| Compound | Symmetry | Functional | Formation energy [eV per atom] |
|---|---|---|---|
| CsRbAu₂H₄ | R3̄m | r²SCAN | -0.3 |
| BiSbO₃ | P2₁/c | r²SCAN+rVV10 | -1.4 |